DFT results

La2Ni [I4/mcm] by HSE06 -> density of states within about 0.2 eV of the Fermi level 0.931 states/eV per atom